Calculated properties

r2SCAN gives W (space group Im-3m) (under a constant hydrostatic pressure of 8 GPa, in shear on (112) along [-1-11], other stresses relaxed, stress and strain counted from the hydrostatic state) a volume strain ε_V under 19.2% applied shear strain of 1.2 % and a volume strain ε_V under 21% applied shear strain of 1.3 %.

r2SCAN gives ordered Pb-for-Ge substitution (1 per 16 Ge sites) in germanium (space group Fd-3m) (neutral Ge15Pb cell of symmetry F-43m, in tension along [111], other stresses relaxed) a ΔV/V_0 at 1% tensile strain of 0.7 %, a ΔV/V_0 at 2.5% tensile strain of 1.7 %, a ΔV/V_0 at 5% tensile strain of 3.6 %, a ΔV/V_0 at 7.5% tensile strain of 5.5 %, a ΔV/V_0 at 10% tensile strain of 7.6 % and a ΔV/V_0 at 12.5% tensile strain of 9.6 %.